DFT results

Task: estimate the r2SCAN meta-GGA result for germanium-doped monoclinic ZrO2, S.G. P21/c, 6.25% cation-site doping, 3.12% of O sites vacant and uncompensated (fully relaxed, single Zr30Ge2O62 SQS) (remark: not checked against measurements).
Answer: pseudocubic lattice parameter, shortest axis 5.155 angstrom, second-longest pseudocubic lattice parameter 5.211 angstrom and longest pseudocubic lattice constant 5.348 angstrom

Task: estimate the DFT-LDA result for antipolar orthorhombic (Pbca) ZrO2 doped with 3.12 cat.% Sr, charge-compensated by oxygen vacancies on 1.56% of the O sites (in-plane cell vectors of the polar phase's (001) plane scaled by -2% biaxial strain, own orientation of lowest energy, one special quasi-random Zr31SrO63 cell) (remark: not checked against measurements).
Answer: pseudocubic lattice parameter, shortest axis 4.921 angstrom, second-longest pseudocubic lattice parameter 5.118 angstrom and longest pseudocubic lattice constant 5.231 angstrom

Q: What does HSE06 hybrid DFT give for tetragonal (P42/nmc) ZrO2:La,H with La at a cation-site fraction of 6.25% and H at an anion-site fraction of 3.12% (fully relaxed, single Zr30La2O62H2 SQS) (remark: not checked against measurements)?
A: The pseudocubic lattice parameter, shortest axis is 5.108 angstrom, the second-longest pseudocubic lattice parameter is 5.119 angstrom and the longest pseudocubic lattice constant is 5.227 angstrom.

Q: What does r2SCAN+rVV10 give for monoclinic (P21/c) HfO2 with Fe on 12.5% of the cation sites and compensating vacancies on 3.12% of the O sites (stress-free, one quasi-random Hf28Fe4O62 cell) (remark: not checked against measurements)?
A: The pseudocubic lattice parameter, shortest axis is 5.087 angstrom, the second-longest pseudocubic lattice parameter is 5.141 angstrom and the longest pseudocubic lattice constant is 5.273 angstrom.

Task: estimate the r2SCAN meta-GGA result for Hf0.5Zr0.5O2 in the monoclinic P21/c phase (in-plane cell vectors of the polar phase's (001) plane scaled by -3% biaxial strain, own orientation of lowest energy, one special quasi-random Hf16Zr16O64 cell) (remark: not checked against measurements).
Answer: pseudocubic lattice parameter, shortest axis 4.899 angstrom, second-longest pseudocubic lattice parameter 5.109 angstrom and longest pseudocubic lattice constant 5.427 angstrom

Q: What does DFT-LDA give for Si-substituted ZrO2 with the tetragonal P42/nmc structure and an Si cation fraction of 6.25% (in-plane cell vectors of the polar phase's (001) plane scaled by -3% biaxial strain, own orientation of lowest energy, one special quasi-random Zr30Si2O64 cell) (remark: not checked against measurements; the tetragonal cell is distorted, and is tetragonal only on average)?
A: The pseudocubic lattice parameter, shortest axis is 4.854 angstrom, the second-longest pseudocubic lattice parameter is 5.080 angstrom and the longest pseudocubic lattice constant is 5.197 angstrom.

Task: estimate the r2SCAN meta-GGA result for antipolar orthorhombic (Pbca) ZrO2 with Sc on 12.5% of the cation sites and Nb on 12.5% of the cation sites (stress-free, one quasi-random Zr24Sc4Nb4O64 cell) (remark: not checked against measurements).
Answer: pseudocubic lattice parameter, shortest axis 5.011 angstrom, second-longest pseudocubic lattice parameter 5.073 angstrom and longest pseudocubic lattice constant 5.239 angstrom

Q: What does DFT-LDA give for antipolar orthorhombic (Pbca) HfO2 with Al on 12.5% of the cation sites and compensating vacancies on 3.12% of the O sites, with the dopants clustered on neighbouring sites (stress-free, Hf28Al4O62 cell) (remark: not checked against measurements)?
A: The pseudocubic lattice parameter, shortest axis is 4.907 angstrom, the second-longest pseudocubic lattice parameter is 4.938 angstrom and the longest pseudocubic lattice constant is 5.144 angstrom.

Task: estimate the DFT (PBEsol) result for tetragonal ZrO2 (P42/nmc) whose cation sites are 3.12% La and 3.12% Ga and whose O sites are 1.56% vacant for charge compensation (fully relaxed, single Zr30LaGaO63 SQS) (remark: not checked against measurements).
Answer: pseudocubic lattice parameter, shortest axis 5.087 angstrom, second-longest pseudocubic lattice parameter 5.090 angstrom and longest pseudocubic lattice constant 5.174 angstrom

Task: estimate the DFT (PBEsol) result for Y-Nb co-doped Pbcn HfO2 (6.25 cat.% Y, 6.25 cat.% Nb) (fully relaxed, single Hf28Y2Nb2O64 SQS) (remark: not checked against measurements).
Answer: pseudocubic lattice parameter, shortest axis 4.922 angstrom, second-longest pseudocubic lattice parameter 5.204 angstrom and longest pseudocubic lattice constant 5.718 angstrom

Q: What does DFT-LDA give for polar orthorhombic (Pca21) ZrO2 (clamped to the polar phase's (001) plane at -1% biaxial strain, in its own lowest orientation) (remark: not checked against measurements)?
A: The pseudocubic lattice parameter, shortest axis is 4.966 angstrom, the second-longest pseudocubic lattice parameter is 5.067 angstrom and the longest pseudocubic lattice constant is 5.161 angstrom.

Q: What does DFT-LDA give for tetragonal (P42/nmc) ZrO2 with Gd on 6.25% of the cation sites and Ta on 6.25% of the cation sites (stress-free, one quasi-random Zr28Gd2Ta2O64 cell) (remark: not checked against measurements)?
A: The pseudocubic lattice parameter, shortest axis is 5.041 angstrom, the second-longest pseudocubic lattice parameter is 5.067 angstrom and the longest pseudocubic lattice constant is 5.109 angstrom.

Q: What does DFT-LDA give for antipolar orthorhombic (Pbca) ZrO2 doped with 6.25 cat.% Ba, charge-compensated by oxygen vacancies on 3.12% of the O sites (fully relaxed, single Zr30Ba2O62 SQS) (remark: not checked against measurements)?
A: The pseudocubic lattice parameter, shortest axis is 4.981 angstrom, the second-longest pseudocubic lattice parameter is 5.092 angstrom and the longest pseudocubic lattice constant is 5.252 angstrom.

Q: What does DFT (PBEsol) give for scandium-doped tetragonal Hf0.5Zr0.5O2 (space group P42/nmc) with Sc on 6.25% of its cation sites and compensating vacancies on 1.56% of its O sites (in-plane cell vectors of the polar phase's (111) plane scaled by -1% biaxial strain, own orientation of lowest energy, one special quasi-random Hf15Zr15Sc2O63 cell) (remark: not checked against measurements)?
A: The pseudocubic lattice parameter, shortest axis is 5.057 angstrom, the second-longest pseudocubic lattice parameter is 5.060 angstrom and the longest pseudocubic lattice constant is 5.152 angstrom.

Q: What does DFT-LDA give for antipolar orthorhombic (Pbca) Hf0.5Zr0.5O2 doped with 6.25 cat.% Y, charge-compensated by oxygen vacancies on 1.56% of the O sites (in-plane cell vectors of the polar phase's (111) plane scaled by 0% biaxial strain, own orientation of lowest energy, one special quasi-random Hf15Zr15Y2O63 cell) (remark: not checked against measurements)?
A: The pseudocubic lattice parameter, shortest axis is 4.990 angstrom, the second-longest pseudocubic lattice parameter is 5.046 angstrom and the longest pseudocubic lattice constant is 5.202 angstrom.

Task: estimate the DFT-LDA result for antipolar orthorhombic (Pbca) ZrO2 where Sn occupies 3.12% of the cation sites and uncompensated vacancies occupy 3.12% of the O sites (fully relaxed, single Zr31SnO62 SQS) (remark: not checked against measurements).
Answer: pseudocubic lattice parameter, shortest axis 4.967 angstrom, second-longest pseudocubic lattice parameter 5.047 angstrom and longest pseudocubic lattice constant 5.215 angstrom

Q: What does DFT-LDA give for antipolar orthorhombic (Pbca) HfO2 with Sr on 3.12% of the cation sites and compensating vacancies on 1.56% of the O sites (clamped to the polar phase's (001) plane at 0% biaxial strain, in its own lowest orientation, one quasi-random Hf31SrO63 cell) (remark: not checked against measurements)?
A: The pseudocubic lattice parameter, shortest axis is 4.982 angstrom, the second-longest pseudocubic lattice parameter is 5.016 angstrom and the longest pseudocubic lattice constant is 5.193 angstrom.

Q: What does r2SCAN meta-GGA give for vacancy-compensated Sc-doped ZrO2 (monoclinic, P21/c) with 6.25% Sc on cation sites and 1.56% vacancies on O sites (in-plane cell vectors of the polar phase's (111) plane scaled by +1% biaxial strain, own orientation of lowest energy, one special quasi-random Zr30Sc2O63 cell) (remark: not checked against measurements)?
A: The pseudocubic lattice parameter, shortest axis is 4.970 angstrom, the second-longest pseudocubic lattice parameter is 5.124 angstrom and the longest pseudocubic lattice constant is 5.327 angstrom.

Q: What does r2SCAN+rVV10 give for monoclinic (P21/c) HfO2 with Y on 12.5% of the cation sites and compensating vacancies on 3.12% of the O sites, with the dopants clustered on neighbouring sites (stress-free, Hf28Y4O62 cell) (remark: not checked against measurements)?
A: The pseudocubic lattice parameter, shortest axis is 5.152 angstrom, the second-longest pseudocubic lattice parameter is 5.191 angstrom and the longest pseudocubic lattice constant is 5.310 angstrom.

Q: What does DFT-LDA give for monoclinic (P21/c) HfO2 with Y on 6.25% of the cation sites and compensating vacancies on 1.56% of the O sites (clamped to the polar phase's (111) plane at +1% biaxial strain, in its own lowest orientation, one quasi-random Hf30Y2O63 cell) (remark: not checked against measurements)?
A: The pseudocubic lattice parameter, shortest axis is 4.887 angstrom, the second-longest pseudocubic lattice parameter is 5.033 angstrom and the longest pseudocubic lattice constant is 5.251 angstrom.

Task: estimate the r2SCAN meta-GGA result for Zr-doped m-HfO2 (P21/c), 75 cat% Zr (fully relaxed, single Zr24Hf8O64 SQS).
Answer: pseudocubic lattice parameter, shortest axis 5.143 angstrom, second-longest pseudocubic lattice parameter 5.214 angstrom and longest pseudocubic lattice constant 5.321 angstrom

Q: What does r2SCAN meta-GGA give for monoclinic (P21/c) Hf0.5Zr0.5O2 with Gd on 6.25% of the cation sites and compensating vacancies on 1.56% of the O sites (clamped to the polar phase's (001) plane at +1% biaxial strain, in its own lowest orientation, one quasi-random Hf15Zr15Gd2O63 cell) (remark: not checked against measurements)?
A: The pseudocubic lattice parameter, shortest axis is 5.121 angstrom, the second-longest pseudocubic lattice parameter is 5.289 angstrom and the longest pseudocubic lattice constant is 5.337 angstrom.

Q: What does r2SCAN meta-GGA give for tetragonal Hf0.75Zr0.25O2 in P42/nmc with non-compensating O vacancies at 3.12% of the O sites (fully relaxed, single Hf24Zr8O62 SQS) (remark: not checked against measurements)?
A: The pseudocubic lattice parameter, shortest axis is 5.060 angstrom, the second-longest pseudocubic lattice parameter is 5.066 angstrom and the longest pseudocubic lattice constant is 5.197 angstrom.

Task: estimate the DFT (PBEsol) result for strontium-doped tetragonal HfO2 (space group P42/nmc) with Sr on 6.25% of its cation sites and compensating vacancies on 3.12% of its O sites (in-plane cell vectors of the polar phase's (111) plane scaled by +2% biaxial strain, own orientation of lowest energy, one special quasi-random Hf30Sr2O62 cell) (remark: not checked against measurements; the tetragonal cell is distorted, and is tetragonal only on average).
Answer: pseudocubic lattice parameter, shortest axis 5.111 angstrom, second-longest pseudocubic lattice parameter 5.112 angstrom and longest pseudocubic lattice constant 5.213 angstrom